DFT results

Calculations on vacancy-mediated Nb diffusion in Ir1 Si1 (Pnma) (on Ir's site, paired with a vacancy of Ir, axes b < a < c, rich limits set by the pure elements or spontaneous vacancies, ignoring other compounds) with PBEsol on r2SCAN geometries (remark: the same calculation in r2SCAN missed its lab check; an upper bound; diffusion in real samples may be far faster) yield a diffusion activation energy at the equilibrium vacancy concentration under Ir-rich conditions of 4.61 eV and a diffusion activation energy at the equilibrium vacancy concentration under Si-rich conditions of 3.15 eV.

Calculations on vacancy-mediated La diffusion in Mo (Im-3m) (on Mo's site, paired with a vacancy of Mo) with RPBE on r2SCAN geometries (remark: the same calculation in r2SCAN missed its lab check on differences between solutes) yield an activation energy of diffusion with equilibrium vacancies of 3.59 eV and a diffusion activation energy at constant vacancy concentration of 0.80 eV.

Calculations on vacancy-mediated Ti diffusion in Al2 Au1 (Fm-3m) (on Al's site, paired with a vacancy of Al, rich limits set by the pure elements or spontaneous vacancies, ignoring other compounds) with RPBE on r2SCAN geometries (remark: the same calculation in r2SCAN missed its lab check; diffusion in real samples may be far faster) yield a diffusion activation energy at the equilibrium vacancy concentration under Au-rich conditions of 1.74 eV and a diffusion activation energy at the equilibrium vacancy concentration under Al-rich conditions of 2.37 eV.

Calculations on Ti vacancy hopping in Si2 Ti1 (Cmcm) (self-diffusion, axes a < c < b, rich limits set by the pure elements or spontaneous vacancies, ignoring other compounds) with r²SCAN (remark: this method missed its lab check; an upper bound; diffusion in real samples may be far faster) yield a diffusion activation energy at the equilibrium vacancy concentration under Ti-rich conditions of 8.24 eV and a diffusion activation energy at the equilibrium vacancy concentration under Si-rich conditions of 6.83 eV.

With PBEsol on r2SCAN geometries, we obtain for vacancy-mediated Sc diffusion in Ta (Im-3m) (on Ta's site, paired with a vacancy of Ta) (remark: the same calculation in r2SCAN missed its lab check on differences between solutes) an activation energy of diffusion with equilibrium vacancies of 3.54 eV and a diffusion activation energy at constant vacancy concentration of 0.26 eV.

With optB86b-vdW on r2SCAN geometries, we obtain for vacancy-mediated Ni diffusion in N1 Nb1 (P-6m2) (on N's site, paired with a vacancy of N, rich limits set by the pure elements or spontaneous vacancies, ignoring other compounds) (remark: the same calculation in r2SCAN missed its lab check; diffusion in real samples may be far faster) a diffusion activation energy at the equilibrium vacancy concentration under Nb-rich conditions of 3.71 eV and a diffusion activation energy at the equilibrium vacancy concentration under N-rich conditions of 6.38 eV.

With optB86b-vdW on r2SCAN geometries, we obtain for Ag migration by the vacancy mechanism in OsAl (Pm-3m) (on Os's site, paired with a vacancy of Os, rich limits set by the pure elements or spontaneous vacancies, ignoring other compounds) (remark: the same calculation in r2SCAN missed its lab check; an upper bound; diffusion in real samples may be far faster) a diffusion activation energy at the equilibrium vacancy concentration under Os-rich conditions of 4.08 eV and a diffusion activation energy at the equilibrium vacancy concentration under Al-rich conditions of 3.34 eV.

With optB86b-vdW on r2SCAN geometries, we obtain for vacancy-mediated Sb diffusion in Al1 C1 Ta2 (P6_3/mmc) (on Al's site, paired with a vacancy of Al) (remark: the same calculation in r2SCAN missed its lab check; diffusion in real samples may be far faster) a diffusion activation energy at the equilibrium vacancy concentration, bulk Al reference of 3.17 eV.

With optB86b-vdW on r2SCAN geometries, we obtain for vacancy-mediated Nb diffusion in Al3 Ru2 (I4/mmm) (starting from Nb on Ru's site and a vacancy of Ru, whose lowest pair has Nb moved to Al's site, rich limits set by the pure elements or spontaneous vacancies, ignoring other compounds) (remark: the same calculation in r2SCAN missed its lab check; an upper bound; diffusion in real samples may be far faster) a diffusion activation energy at the equilibrium vacancy concentration under Ru-rich conditions of 5.21 eV and a diffusion activation energy at the equilibrium vacancy concentration under Al-rich conditions of 3.54 eV.

With optB86b-vdW on r2SCAN geometries, we obtain for vacancy-mediated Ga diffusion in N1 Ta1 (P-6m2) (on N's site, paired with a vacancy of N, rich limits set by the pure elements or spontaneous vacancies, ignoring other compounds) (remark: the same calculation in r2SCAN missed its lab check; may not be converged with the cell's size; diffusion in real samples may be far faster) a diffusion activation energy at the equilibrium vacancy concentration under Ta-rich conditions of 5.42 eV and a diffusion activation energy at the equilibrium vacancy concentration under N-rich conditions of 8.09 eV.

Calculations on Fe migration by the vacancy mechanism in IrO2 (P42/mnm) (on Ir's site, paired with a vacancy of Ir, rich limits set by the pure elements or spontaneous vacancies, ignoring other compounds) with RPBE on r2SCAN geometries (remark: the same calculation in r2SCAN missed its lab check; a saddle isn't fully relaxed; a lower path may be missing; diffusion in real samples may be far faster) yield a diffusion activation energy at the equilibrium vacancy concentration under Ir-rich conditions of 6.01 eV and a diffusion activation energy at the equilibrium vacancy concentration under O-rich conditions of 4.18 eV.

With RPBE on r2SCAN geometries, we obtain for vacancy-mediated In diffusion in N1 Ti1 (Fm-3m) (on N's site, paired with a vacancy of N, rich limits set by the pure elements or spontaneous vacancies, ignoring other compounds) (remark: the same calculation in r2SCAN missed its lab check; an upper bound; diffusion in real samples may be far faster) a diffusion activation energy at the equilibrium vacancy concentration under Ti-rich conditions of 2.64 eV and a diffusion activation energy at the equilibrium vacancy concentration under N-rich conditions of 4.41 eV.

Calculations on Cd migration by the vacancy mechanism in ZrC (Fm-3m) (on C's site, paired with a vacancy of C, rich limits set by the pure elements or spontaneous vacancies, ignoring other compounds) with optB86b-vdW on r2SCAN geometries (remark: the same calculation in r2SCAN missed its lab check; diffusion in real samples may be far faster) yield a diffusion activation energy at the equilibrium vacancy concentration under Zr-rich conditions of 3.24 eV and a diffusion activation energy at the equilibrium vacancy concentration under C-rich conditions of 4.43 eV.

Calculations on vacancy-mediated Sc diffusion in C2 Si1 Ti3 (P6_3/mmc) (on Si's site, paired with a vacancy of Si) with r²SCAN (remark: this method missed its lab check; diffusion in real samples may be far faster) yield a diffusion activation energy at the equilibrium vacancy concentration, bulk Si reference of 3.14 eV.

Calculations on vacancy-mediated Sb diffusion in Ru (P6_3/mmc) (on Ru's site, paired with a vacancy of Ru) with r²SCAN (remark: this method missed its lab check on differences between solutes) yield an activation energy of diffusion with equilibrium vacancies of 4.65 eV and a diffusion activation energy at constant vacancy concentration of 1.84 eV.

Calculations on vacancy-mediated Mo diffusion in Hf (P6_3/mmc) (on Hf's site, paired with a vacancy of Hf) with PBEsol on r2SCAN geometries (remark: the same calculation in r2SCAN missed its lab check on differences between solutes) yield an activation energy of diffusion with equilibrium vacancies of 2.86 eV and a diffusion activation energy at constant vacancy concentration of 0.50 eV.